| formula | symmetry | system | method | remark | result | experimental value |
|---|---|---|---|---|---|---|
| BaPd5Sb4 | C2/m | (001) surface | r2SCAN | - | surface energy σ 0.43 J/m^2 | - |
| F7MoNO | P-1, triclinic | - | r2SCAN+rVV10 | - | formation energy per atom -2.07 eV atom⁻¹ | - |
| Al3LaNaSi5 | P3m1, trigonal | - | r2SCAN | - | total magnetic moment per atom 0.00 Bohr magnetons per atom | - |
| La4Os6O19 | I23 | - | r2SCAN | - | total magnetic moment per atom 0.07 Bohr magnetons per atom | - |
| CNRe6 | P-6m2, hexagonal | - | r2SCAN | - | volume per atom 12.3 Å³/atom | - |
| BiInPb | P63mc, hexagonal | - | r2SCAN+rVV10 | - | formation energy per atom 0.02 eV atom⁻¹ | - |
| AsI2SbZn4 | I-42m, tetragonal | temperature: 900, bands: hse06, doping: 19 | Boltzmann transport at a constant relaxation time (r2SCAN's bands fitted to HSE06's, with spin-orbit coupling) | - | n-type Seebeck coefficient S (10¹⁹ cm⁻³, 900 K, CRTA) -329 μV/K; transport effective mass at an electron density of 10¹⁹ cm⁻³ and 900 K 0.29 mₑ; n-type complexity factor Nv*K* at 900 K and n = 10¹⁹ cm⁻³ 1.8; maximum n-type power factor at 900 K (τ = 10 fs) 37.8 μW/(cm K²); peak thermoelectric power factor (PF) for electrons along the most favorable axis at 900 K with a constant relaxation time of 10 fs 38.5 μW/(cm K²); n-type power factor anisotropy at 900 K (best-axis peak over worst-axis value at the same doping) 1.0 | - |
| defect chalcopyrite Ga2Te4Zn | I-4, tetragonal | - | HSE06 | - | calculated band gap 1.80 eV | band gap 1.35 eV (defect chalcopyrite, 298 K, structure uncertain) |
| AlOs2Ta | Fm-3m, cubic | temperature: 300 | r2SCAN | without scattering by electrons | highest principal lattice thermal conductivity (LTC) at room temperature from an r2SCAN phonon BTE calculation 42.81 W/(m K); κL (avg., isotopically pure, 300 K, r2SCAN-BTE) 43.95 W/(m K); r2SCAN-BTE κl ∥ a at room temperature 42.81 W/(m K); b-axis κl at room temperature obtained by solving the BTE with the r²SCAN functional 42.81 W/(m K); c-axis lattice thermal conductivity at room temperature from the Boltzmann transport equation with r2SCAN 42.81 W/(m K) | - |
| MgNNa | R3m, rhombohedral | (11-20) facet | r2SCAN+rVV10 | - | surface energy σ 1.21 J/m^2 | - |
| AlB6Mg3O | R3m, rhombohedral | - | r2SCAN | - | ρ 2.97 g/cm^3; energy relative to the most stable decomposition products 35 meV atom⁻¹; cohesive energy of the solid 5.08 eV atom⁻¹; electronic DOS g(EF) 0.12 per eV per atom | - |
| HfNb2S9 | P21/m, monoclinic | spin-unpolarized | vdW-DF-cx | - | ρ 4.97 g/cm^3; electronic DOS g(EF) 0.222 per eV per atom | - |
| As2Cd | I4122, tetragonal | (211) facet | r2SCAN+rVV10 | - | surface energy σ 0.66 J/m^2 | - |
| Cu3Al | I4/mmm | (112) surface | PBEsol | - | vacuum work function 4.89 eV | - |
| InO4W | Cmmm, orthorhombic | - | r2SCAN+U | - | frequency of the lowest Γ-point optical mode 92 cm^-1 | - |
| SSc2Se | P63/mmc, hexagonal | - | PBEsol | - | formation energy per atom -1.92 eV atom⁻¹ | - |
| Cu3InO6 | Cmmm, orthorhombic | - | HSE06 | without scattering by spins, k-mesh untested | κ_lat (a axis, 300 K, HSE06 BTE) 13.08 W/(m K); phononic thermal conductivity κph parallel to the crystallographic b axis at room temperature from the BTE at the HSE06 level 11.49 W/(m K); lattice thermal conductivity along the c axis at room temperature (BTE, HSE06) 14.15 W/(m K); mean lattice contribution to the thermal conductivity at room temperature with all elements monoisotopic (Boltzmann equation, HSE06) 12.99 W/(m K); lattice thermal conductivity (LTC) along the highest-LTC direction, HSE06-BTE, 300 K 14.15 W/(m K) | - |
| SSe5 | C2, monoclinic | - | r2SCAN+rVV10 | - | ρ 4.47 g/cm^3; energy relative to the most stable decomposition products 18 meV atom⁻¹; cohesive energy of the solid 2.75 eV atom⁻¹ | - |
| HfO8W2 | C2/c, monoclinic | (001) facet | r2SCAN | - | surface energy σ 0.28 J/m^2 | - |
| NaAg2Be4Al3O10 | R-3m | temperature: 300 | r2SCAN | - | c-axis lattice thermal conductivity at room temperature from the Boltzmann transport equation with r2SCAN 13.15 W/(m K) | - |
| InNi3Sb2Y3 | Imm2, orthorhombic | (010) facet, spin-unpolarized | r2SCAN | - | vacuum work function 3.55 eV | - |
| Cu3Ga | Pm-3m, cubic | (211) facet | r2SCAN | - | vacuum work function 4.59 eV | - |
| Ga2Ir2Si | P-3m1, trigonal | - | PBEsol | - | bulk elastic modulus 199 GPa | - |
| AsIn3Se3 | Cm, monoclinic | - | an optimally tuned hybrid (PBE-based) | - | tuned short-range exact-exchange mixing parameter 33.5 %; Wannier spread Ω of the orbital used for tuning 2.21 Å² | - |